Nb2 S8 V1 W1 (Pmm2, #25) by DFT-LDA -> density of states within about 0.4 eV of the Fermi level 0.623 states/eV per atom
ζ′-Au5Sn, hafnium dopant on a gold site (next to 10 Au and 2 Sn), substitution level 1/20 by DFT (PBEsol) -> density of states within about 0.4 eV of the Fermi level 0.339 states/eV per atom
B1 Pt3 (P6_322, #182), phosphorus dopant on a boron site, substitution level 1/6 by optPBE-vdW -> density of states within about 0.4 eV of the Fermi level 0.486 states/eV per atom
ordered Ta0.75Nb0.25W (Pmmm, #47), neutral tantalum vacancy defect (site 1 of 2), simulation box of 32 atoms by mTASK -> density of states within about 0.4 eV of the Fermi level 0.708 states/eV per atom
Zr2TiRe8Al (P3m1) by r2SCAN meta-GGA -> density of states within about 0.4 eV of the Fermi level 0.737 states/eV per atom, energy of mixing from Ti3Re8Al and Zr3Re8Al in the P3m1 structure -0.067 meV/atom
P1 Se1 Si1 Te1 Y4 (P2/m, #10) by revTPSS -> density of states within about 0.4 eV of the Fermi level 0.267 states/eV per atom
Co7 Ge3 Si3 Zr4 (R3m, #160) by r2SCAN meta-GGA -> density of states within about 0.4 eV of the Fermi level 0.497 states/eV per atom
V6PtNi (Pm-3), neutral Ni-on-V antisite, 32-atom cell by HSE06 hybrid DFT -> density of states within about 0.4 eV of the Fermi level 0.788 states/eV per atom
Ag2 Ba1 Sn2 (I4/mmm, #139), rubidium dopant on a barium site, substitution level 1/5 by DFT (PBEsol) -> density of states within about 0.4 eV of the Fermi level 0.413 states/eV per atom
CuAu2Te4 (C2/m) by HISS -> density of states within about 0.4 eV of the Fermi level 0.404 states/eV per atom
Ba4SrInGa5 (P-6m2), Al substituting for Ga (3-fold site), 1 in 20 by SG4 -> density of states within about 0.4 eV of the Fermi level 0.592 states/eV per atom
Hf5 In1 (P4/mmm, #123), titanium dopant on a hafnium site (site 3 of 3), substitution level 1/20 by OFR2 -> density of states within about 0.4 eV of the Fermi level 1.071 states/eV per atom